| Compound | Case | Functional | Remark | Result |
|---|---|---|---|---|
| layered hexagonal GaN alloyed with Ca and Ti (8.33% and 8.33% of the cation sublattice, respectively), flat layers imposed | lattice-matched in plane to wurtzite (0001), biaxially strained by +2%, one SQS supercell (Ga40Ca4Ti4N48) | r²SCAN+rVV10 | - | V per cation 22.57 Å3; c/a lattice parameter ratio 1.445; mean of the two in-plane normal stresses (positive in tension) -9.3 GPa |
| Al-doped tetragonal (P42/nmc) Hf0.25Zr0.75O2 with Al on 12.5% of cation sites and compensating vacancies on 3.12% of O sites | stress-free, Zr21Hf7Al4O62 SQS supercell, one configuration | r²SCAN+rVV10 | the tetragonal cell is distorted, and is tetragonal only on average | V per cation 32.84 Å3 |
| rock salt Al0.75Sc0.25N with As on 2.08% of the anion sites | stress-free, one quasi-random Al36Sc12N47As cell | r²SCAN+rVV10 | - | V per cation 18.55 Å3 |
| Gd-doped polar orthorhombic Hf0.5Zr0.5O2 (Pca2₁) with Gd on 12.5% of cation sites and charge-compensating vacancies on 3.12% of O sites | polar-phase (001) in-plane lattice, ε_∥ = -2%, this phase in its lowest-energy epitaxial orientation, single quasirandom Hf14Zr14Gd4O62 supercell | r²SCAN+rVV10 | - | V per cation 34.15 Å3; mean of the two in-plane normal stresses (positive in tension) -2.7 GPa |
| non-polar orthorhombic (Pbcn) HfO2 with Sr on 3.12% of the cation sites, compensating vacancies on 1.56% of the O sites and uncompensated vacancies on 3.12% of the O sites | stress-free, one quasi-random Hf31SrO61 cell | r²SCAN+rVV10 | an electronic state is unsure | V per cation 36.20 Å3 |
| polar orthorhombic (Pca21) HfO2 with Ba on 6.25% of the cation sites and compensating vacancies on 3.12% of the O sites | (111) film at +2% biaxial strain, one quasi-random Hf30Ba2O62 cell | r²SCAN+rVV10 | - | V per cation 34.30 Å3; mean anion polar displacement (fluorite reference) 0.217 Å; mean of the two in-plane normal stresses (positive in tension) 3.1 GPa |
| wurtzite GaN alloyed with Mg and Ti at 16.7% and 16.7% of the cation sites, respectively | 0% biaxially strained (0001) film, disorder represented by a single Ga32Mg8Ti8N48 SQS, concerted polarization flip through the flat-layered hexagonal structure | r²SCAN+rVV10 | - | volume per cation site at the transition state 21.65 Å3; c/a ratio at the transition state 1.486; calculated bandgap (at the transition state) 1.33 eV |
| polar orthorhombic (Pca21) HfO2 with Ce on 6.25% of the cation sites | (001) film at +3% biaxial strain, one quasi-random Hf30Ce2O64 cell, uniform polarization reversal with the polar and spacer layers swapping roles | r²SCAN+rVV10 | - | volume per cation site at the transition state 35.25 Å3; calculated bandgap (at the transition state) 2.29 eV |
| antipolar o-ZrO2 (Pbca) with Sn substituted at 6.25% of the cation sites | polar-phase (001) in-plane lattice, ε_∥ = +2%, this phase in its lowest-energy epitaxial orientation, single quasirandom Zr30Sn2O64 supercell | r²SCAN+rVV10 | - | V per cation 34.32 Å3; mean of the two in-plane normal stresses (positive in tension) 7.7 GPa |
| antipolar o-Hf0.25Zr0.75O2 (Pbca) with 6.25% Mg cation substitution compensated by 3.12% vacancies on the O sublattice | stress-free, Zr23Hf7Mg2O62 SQS supercell, one configuration | r²SCAN+rVV10 | - | V per cation 33.39 Å3 |
| Sr-doped polar orthorhombic Hf0.5Zr0.5O2 (Pca2₁) with Sr on 3.12% of cation sites and charge-compensating vacancies on 1.56% of O sites | (111) epitaxial film, biaxial strain of 0%, alloy modelled by one Zr16Hf15SrO63 SQS, spatially uniform switching where the spacer layers turn polar and the polar layers turn into spacers | r²SCAN+rVV10 | - | volume per cation site at the transition state 33.82 Å3; calculated bandgap (at the transition state) 4.30 eV |
| rock salt ZnO with S on 2.08% of the anion sites | no applied stress or strain, modeled with a Zn48O47S cell | r²SCAN+rVV10 | - | V per cation 19.51 Å3 |
| Pca2₁ Hf0.5Zr0.5O2 | (011) epitaxial film, biaxial strain of +3%, alloy modelled by one Hf16Zr16O64 SQS, spatially uniform switching where the spacer layers turn polar and the polar layers turn into spacers | r²SCAN+rVV10 | - | volume per cation site at the transition state 35.27 Å3; calculated bandgap (at the transition state) 4.91 eV |
| polar orthorhombic (Pca21) HfO2 with Sc on 12.5% of the cation sites and W on 6.25% of the cation sites | zero pressure, single Hf26Sc4W2O64 SQS realization, lowest switching path found with all atoms free to move independently, 32 f.u. | r²SCAN+rVV10 | - | volume per cation site at the transition state 33.36 Å3; calculated bandgap (at the transition state) 3.08 eV |
| polar orthorhombic (Pca21) ZrO2 with uncompensated vacancies on 1.56% of the O sites | (111) film at +2% biaxial strain, Zr32O63 cell, lowest unconstrained path found for polarization reversal in 32 formula units | r²SCAN+rVV10 | the saddle is unconfirmed | volume per cation site at the transition state 34.24 Å3; calculated bandgap (at the transition state) 1.74 eV |
| polar orthorhombic (Pca21) ZrO2 with Y on 6.25% of the cation sites and Cl on 3.12% of the anion sites | stress-free, one quasi-random Zr30Y2O62Cl2 cell | r²SCAN+rVV10 | - | V per cation 34.79 Å3; mean anion polar displacement (fluorite reference) 0.303 Å |
| wurtzite AlN with Li on 12.5% of the cation sites and Si on 25% of the cation sites | stress-free, one quasi-random Al30Si12Li6N48 cell, uniform polarization reversal through the layered hexagonal structure | r²SCAN+rVV10 | - | volume per cation site at the transition state 18.91 Å3; c/a ratio at the transition state 1.252; calculated bandgap (at the transition state) 2.92 eV |
| Li-P codoped zincblende GaN with 4.17% and 4.17% of the cations replaced, respectively | stress-free, Ga44Li2P2N48 SQS supercell, one configuration | r²SCAN+rVV10 | - | V per cation 22.38 Å3 |
| polar orthorhombic (Pca21) Hf0.5Zr0.5O2 with Al on 6.25% of the cation sites and Ta on 6.25% of the cation sites | film orientation (001), biaxial strain 0%, one Hf14Zr14Al2Ta2O64 SQS, switching path: uniform, via Pbcm, oxygen through the cation planes | r²SCAN+rVV10 | - | volume per cation site at the transition state 32.33 Å3; calculated bandgap (at the transition state) 4.11 eV |
| Ga-La codoped zincblende AlN with 16.7% and 16.7% of the cations replaced, respectively | stress-free, Al32Ga8La8N48 SQS supercell, one configuration | r²SCAN+rVV10 | - | V per cation 23.93 Å3 |
| Na-Sc codoped zincblende ZnO with 25% and 25% of the cations replaced, respectively | stress-free, Zn24Na12Sc12O48 SQS supercell, one configuration | r²SCAN+rVV10 | - | V per cation 26.16 Å3 |
| wurtzite GaN alloyed with Sr and Ti at 25% and 25% of the cation sites, respectively | stress-free, Ga24Sr12Ti12N48 SQS supercell, one configuration | r²SCAN+rVV10 | - | V per cation 26.95 Å3; c/a lattice parameter ratio 1.567; mean wurtzite internal parameter u 0.3885 |
| Y-doped polar orthorhombic ZrO2 (Pca2₁) with Y on 12.5% of cation sites and charge-compensating vacancies on 3.12% of O sites | polar-phase (001) in-plane lattice, ε_∥ = +2%, this phase in its lowest-energy epitaxial orientation, single quasirandom Zr28Y4O62 supercell | r²SCAN+rVV10 | - | V per cation 35.35 Å3; mean of the two in-plane normal stresses (positive in tension) 4.9 GPa |
| polar orthorhombic (Pca21) ZrO2 with Ti on 12.5% of the cation sites | (111) film at -2% biaxial strain, one quasi-random Zr28Ti4O64 cell, uniform polarization reversal with the polar and spacer layers swapping roles | r²SCAN+rVV10 | - | volume per cation site at the transition state 33.12 Å3; calculated bandgap (at the transition state) 3.51 eV |
| Hf0.5Zr0.5O2 (polar orthorhombic, Pca2_1) co-doped with Al on 6.25% and Gd on 6.25% of cation sites, with charge-compensating vacancies on 3.12% of the O sublattice | no applied stress, one quasirandom Hf14Zr14Al2Gd2O62 supercell, single-domain homogeneous reversal, Pbcm-mediated, O crossing from one side of the cation planes to the other | r²SCAN+rVV10 | 4f levels left out | volume per cation site at the transition state 32.72 Å3; calculated bandgap (at the transition state) 3.55 eV |
| Ca-doped polar orthorhombic Hf0.25Zr0.75O2 (Pca2₁) with Ca on 3.12% of cation sites and charge-compensating vacancies on 1.56% of O sites | zero pressure, single Zr24Hf7CaO63 SQS realization, lowest switching path found with all atoms free to move independently, 32 f.u. | r²SCAN+rVV10 | - | volume per cation site at the transition state 33.78 Å3; calculated bandgap (at the transition state) 4.36 eV |
| Er-doped polar orthorhombic Hf0.5Zr0.5O2 (Pca2₁) with Er on 6.25% of cation sites and charge-compensating vacancies on 1.56% of O sites | (001) thin film, in-plane biaxial strain -2%, one Hf15Zr15Er2O63 quasirandom supercell, homogeneous ferroelectric switching with the path passing through the tetragonal polymorph | r²SCAN+rVV10 | 4f levels left out | volume per cation site at the transition state 32.90 Å3; calculated bandgap (at the transition state) 4.17 eV |
| In-Y codoped zincblende AlN with 12.5% and 12.5% of the cations replaced, respectively | stress-free, Al36In6Y6N48 SQS supercell, one configuration | r²SCAN+rVV10 | - | V per cation 23.51 Å3 |
| Pca21 ZrO2 with Se replacing 1.56% of the anions | Zr32O63Se simulation cell under stress-free conditions, homogeneous 180° switching through the Pbcm structure with oxygen crossing the metal-atom planes | r²SCAN+rVV10 | - | volume per cation site at the transition state 33.58 Å3; calculated bandgap (at the transition state) 3.30 eV |
| polar orthorhombic (Pca21) HfO2 with Mg on 6.25% of the cation sites and W on 6.25% of the cation sites | stress-free, one quasi-random Hf28Mg2W2O64 cell, lowest unconstrained path found for polarization reversal in 32 formula units | r²SCAN+rVV10 | - | volume per cation site at the transition state 33.07 Å3; calculated bandgap (at the transition state) 3.17 eV |
| layered hexagonal (held flat) GaN with Mg on 8.33% of the cation sites and Zr on 8.33% of the cation sites | clamped to the wurtzite phase's (0001) plane at -2% biaxial strain, one quasi-random Ga40Mg4Zr4N48 cell | r²SCAN+rVV10 | - | V per cation 22.62 Å3; c/a lattice parameter ratio 1.644; mean of the two in-plane normal stresses (positive in tension) -28.0 GPa |
| vacancy-compensated In-doped zinc-blende ZnO (In on 8.33% and vacancies on 4.17% of cation sites) | stress-free, Zn42In4O48 SQS supercell, one configuration | r²SCAN+rVV10 | - | V per cation 23.61 Å3 |